* elementary step CH₃CHI* + * → CH₂CHI* + H* on Pt(111): r²SCAN+rVV10//rev-vdW-DF2 (remark: not checked against measurements) reaction energy E_rxn, non-interacting separate adsorbates -0.13 eV
* (110) surface of tungsten carrying 0.9 F per nm² on the terrace, etch step *WOF2 + *F → WOF3(g) (the W is an adatom, and takes F from the terrace), periodic surface cell, 1.13 nm² in area: r²SCAN+rVV10 (remark: not checked against measurements; the open-shell product is less sure) energy change of reaction through to fully separated products 4.90 eV, desorption energy of the volatile product 4.53 eV, product desorption energy, starting from its lowest-energy adsorption mode found 5.01 eV
* dissociation of adsorbed HCl into adsorbed Cl and H on Al-terminated Al₃Ti(110) precovered with 11.4 Cl per nm², slab area 1.4 × 10⁻¹⁴ cm² per cell: rev-vdW-DF2 (remark: not checked against measurements; the surface itself rearranges; the layer rearranges into a lower form than its reference; an adsorbed state may be short-lived; the layer has a lower arrangement that the search missed; may include a further rebuilding of the surface) reaction energy E_rxn, non-interacting separate adsorbates -0.73 eV
* 4H-SiC(112̄0):H, reaction Cl(g) + H* → HCl(g) (abstraction by a radical) at a surface Si atom, slab model with a 1.07 nm² lateral cell: RPBE//r²SCAN+rVV10 (remark: not checked against measurements; other bonds change too) energy of reaction between isolated reactants and isolated products -0.79 eV, reaction energy excluding product desorption (separated reactants to adsorbed products) -0.89 eV, desorption energy of the gas-phase product 0.10 eV
* surface reaction CCHCHCC* → CHCHC* + C2* over Al-terminated D0_23-ZrAl₃(110): RPBE//rev-vdW-DF2 (remark: not checked against measurements) reaction energy E_rxn, non-interacting separate adsorbates 0.48 eV
* reaction N2H4* → 2 NH2* on Ru(0001) precovered with 1.3 dmbd per nm², 1.59 nm² cell, dmbd: 2,3-dimethylbutadiene: r²SCAN+rVV10//rev-vdW-DF2 (remark: not checked against measurements) reaction energy E_rxn, non-interacting separate adsorbates -1.77 eV
* a-In₂O₃, reaction In-O + HCl → In-Cl + H-O of one molecule with one In-O bond, single 2.21 Å bond chosen for low ETS, 5 O around the attacked In and 4 In around the leaving O, whose other bonds make 91°, 97° and 155° with this one: r²SCAN+rVV10 (remark: this method missed its lab check on reaction energies; a learned potential made the glass; other bonds change too; the search is unsure in glasses with a metal; the molecule falls apart with no barrier; includes a lasting rearrangement of the glass) energy of the product minus that of the free molecule plus the empty glass -0.15 eV
* otherwise clean InP(110), reaction H2(g) + Cl* → H* + HCl(g) (exchange with a surface group; the molecule's H atom bonds to the surface group's Cl atom, and the rest of the molecule stays on the surface) at a surface In atom, a neighbouring P bears H, 1.47 nm² cell: RPBE//r²SCAN+rVV10 (remark: not checked against measurements) energy of reaction between isolated reactants and isolated products 0.99 eV
* the reaction SiCl3F* → SiCl3* + F* on Ni/Si-terminated NiSi(010) (axes b < a < c): rev-vdW-DF2 (remark: not checked against measurements) reaction energy E_rxn, non-interacting separate adsorbates -1.03 eV
* Ge(001) surface with a 2×1 surface unit cell and H termination, reaction H* + H* → H2(g) (recombinative desorption) at neighbouring atoms of two dimers in one row (Ge-H and Sn-H), slab model with a 2.56 nm² lateral cell: HSE06-D3(BJ)//r²SCAN+rVV10 with a ωB97M-V cluster correction (remark: not checked against measurements) net reaction energy to the desorbed, separated products 1.39 eV, reaction energy ΔE before by-product desorption, products adsorbed 1.31 eV, desorption energy of the gas-phase product 0.08 eV
* SiH₃Cl(ads) → SiH₂Cl(ads) + H(ads) on Ni-terminated δ-Ni₂Si(100) (axes b < a < c), Si-precovered at 13.4 nm⁻², slab area 1.05 × 10⁻¹⁴ cm² per cell: r²SCAN+rVV10//rev-vdW-DF2 (remark: not checked against measurements; the surface itself rearranges) reaction energy E_rxn, non-interacting separate adsorbates -1.84 eV
* reaction Cu(CH3N(CH3)CH2C(CH3)O)(dmap)* → Cu(dmap)* + CH3N(CH3)CH2C(CH3)O* on Al/Cu-terminated η2-CuAl(001) (axes b < c < a), dmap: 1-dimethylamino-2-propoxide: optB88-vdW//rev-vdW-DF2 (remark: this method puts whole depositions too far uphill) reaction energy E_rxn, non-interacting separate adsorbates -1.13 eV
* otherwise clean GaSb(110), reaction C2H5* + H* → C2H6(g) (recombinative desorption) at two bonded surface atoms (Ga-C2H5 and Sb-H), 1.58 nm² cell: rev-vdW-DF2//r²SCAN+rVV10 (remark: not checked against measurements) net reaction energy to the desorbed, separated products -0.44 eV, reaction energy ΔE before by-product desorption, products adsorbed -0.65 eV, desorption energy of the gas-phase product 0.20 eV
* the reaction SiCl3F* → SiCl2F* + Cl* on Si-terminated ZrSi2(021) (axes c < a < b): r²SCAN+rVV10//rev-vdW-DF2 (remark: not checked against measurements) reaction energy E_rxn, non-interacting separate adsorbates -1.67 eV
* reaction CH4* → CH3* + H* on Ru/Si-terminated CsCl-type RuSi(110) precovered with 8.2 CH3 per nm², slab area 0.97 × 10⁻¹⁴ cm² per cell: r²SCAN+rVV10//rev-vdW-DF2 (remark: not checked against measurements; the surface itself rearranges; the layer rearranges into a higher form than its reference, and a lower one may exist) reaction energy E_rxn, non-interacting separate adsorbates 1.60 eV
* reaction Al(CH3)* → Al* + CH3* on Al/Rh-terminated RhAl(110) precovered with 4.0 Cl per nm², slab area 1.01 × 10⁻¹⁴ cm² per cell: optB88-vdW//rev-vdW-DF2 (remark: this method puts whole depositions too far uphill; the layer rearranges into a higher form than its reference, and a lower one may exist; an adsorbed state may be short-lived) reaction energy E_rxn, non-interacting separate adsorbates 1.47 eV
* hydrogenated amorphous silicon, with 10% H (modelled as H12Si108), reaction Si-Si + HBr → Si-Br + H-Si of one molecule with one Si-Si bond, lowest found in a search over such bonds: PBE0-D3(BJ) on r²SCAN+rVV10 geometries (remark: the same calculation in r2SCAN+rVV10 missed its lab check on reaction energies; a learned potential made the glass; some cells of the glass have a lower form) energy of the product minus that of the free molecule plus the empty glass -1.94 eV
* the reaction Ti(N(CH3)2)3* → Ti(N(CH3)2)2* + N(CH3)2* on Si/Ti-terminated Ti5Si3(0001): r²SCAN+rVV10//rev-vdW-DF2 (remark: this method puts whole depositions too far uphill; run without spin, with rev-vdW-DF2's change with spin added; the program warned about an electronic state) reaction energy E_rxn, non-interacting separate adsorbates -0.45 eV
* a-SnO₂, reaction Sn-O + HCl → Sn-Cl + H-O of one molecule with one Sn-O bond, local geometry of one bond selected for a low transition state: length 2.05 Å, Sn–O–Sn angles involving it 106° and 126°, 5 O nearest neighbours at the attacked Sn, 3 Sn at the leaving O: rev-vdW-DF2 on r²SCAN+rVV10 geometries (remark: the same calculation in r2SCAN+rVV10 missed its lab check on reaction energies; a learned potential made the glass; other bonds change too; the search is unsure in glasses with a metal; the molecule falls apart with no barrier; the attacked bond doesn't fully break) energy of the product minus that of the free molecule plus the empty glass 0.66 eV
* reaction Ni(Me-amd)2* → Ni(Me-amd)* + Me-amd* on Al-terminated NiAl(100), Me-amd: N,N'-dimethylacetamidinate: optB88-vdW//rev-vdW-DF2 (remark: this method puts whole depositions too far uphill) reaction energy E_rxn, non-interacting separate adsorbates -1.07 eV
* reaction AlH(CH3)2* → Al(CH3)2* + H* on Al-terminated RuAl(100) precovered with 1.9 tmm per nm², 1.07 nm² cell, tmm: trimethylenemethane: RPBE//rev-vdW-DF2 (remark: this method puts whole depositions too far uphill) reaction energy E_rxn, non-interacting separate adsorbates 0.83 eV
* reaction Si2H6* → 2 SiH3* on Si-terminated PtSi(011) (axes b < a < c) precovered with 3.8 CH3 per nm², slab area 1.58 × 10⁻¹⁴ cm² per cell: r²SCAN+rVV10//rev-vdW-DF2 (remark: not checked against measurements) reaction energy E_rxn, non-interacting separate adsorbates -1.66 eV
* reaction H2* + Cl* → HCl* + H* on Si-terminated IrSi(011) (axes b < a < c) precovered with 8.9 Cl per nm², slab area 1.57 × 10⁻¹⁴ cm² per cell: r²SCAN+rVV10//rev-vdW-DF2 (remark: not checked against measurements) reaction energy E_rxn, non-interacting separate adsorbates -0.36 eV
* reaction RhO(MeCp)* → Rh(MeCp)* + O* on Rh(100): r²SCAN+rVV10//rev-vdW-DF2 (remark: this method puts whole depositions too far uphill; a bond is so stretched that an adsorbate may be little more than its pieces; a ligand is bound by another atom than usual; an adsorbate's ring lies on the surface, and has nearly left its metal) reaction energy E_rxn, non-interacting separate adsorbates -0.35 eV
* the reaction SiHBr3* → SiHBr2* + Br* on Si/Ti-terminated C54-TiSi2(131) (axes a < b < c): rev-vdW-DF2 (remark: not checked against measurements) reaction energy E_rxn, non-interacting separate adsorbates -2.34 eV
* *SiBrI₃ → *SiI₃ + *Br on Mo₅Si₃(110) (Si-terminated): rev-vdW-DF2 (remark: not checked against measurements) reaction energy E_rxn, non-interacting separate adsorbates -0.44 eV
* AlN(10-10), with one NH2 on each top Al and one H on each top N, reaction N-H* + N-Al(NH2)2* → (N)2Al(NH2)* + NH3 (condensation; following N-H* + AlMe3 → N-AlMe2* + CH4 and then N-AlMe2* + NH3 → N-AlMe(NH2)* + CH4 and then N-AlMe(NH2)* + NH3 → N-Al(NH2)2* + CH4; the grafted Al is bonded to one N and one NH2 of the surface), 0.93 nm² cell: rev-vdW-DF2//r²SCAN+rVV10 (remark: not checked against measurements; may be largely strain) E(separated products) − E(initial state) 2.47 eV, reaction energy to the bound products, pre-desorption 0.29 eV, E_des of the gas-phase product 2.18 eV
* Ir(100): Ir(CH₂CH)(C₂H₄)(acac)* -> Ir(CH₂CH)(C₂H₄)* + acac*, acac: acetylacetonate: RPBE//rev-vdW-DF2 (remark: this method puts whole depositions too far uphill) reaction energy E_rxn, non-interacting separate adsorbates -0.56 eV
* HfF₂(ads) → HfF(ads) + F(ads) on HfN(100) with mixed Hf/N termination: optB88-vdW//rev-vdW-DF2 (remark: this method puts whole depositions too far uphill) reaction energy E_rxn, non-interacting separate adsorbates 0.97 eV
* clean (101̄0)-oriented slab of wurtzite ZnO, ligand transfer O* + SOBr2 → O-SOBr* + Br*, which hands Br to a top Zn atom (originally bonded to 3 O), periodic surface cell, 1.34 nm² in area: RPBE//r²SCAN+rVV10 (remark: not checked against measurements; other bonds change too) product energy with respect to the separated reactants -1.81 eV
* Si(100)-(2×1), with one F on each dimer atom, etch step (*O)2(*SiF)SiF + F(g) → (*O)2SiF2 + *SiF• (F• breaking the Si-Si dimer bond; O inserted in two of its back bonds), 1.18 nm² cell: r²SCAN+rVV10 (remark: not checked against measurements) product energy with respect to the separated reactants -4.44 eV
* reaction Co(iPr-dad)* → Co* + iPr-dad* on Co/Si-terminated CoSi2(110), iPr-dad: 1,4-diisopropyl-1,4-diazabutadiene: rev-vdW-DF2 (remark: this method puts whole depositions too far uphill) reaction energy E_rxn, non-interacting separate adsorbates -0.30 eV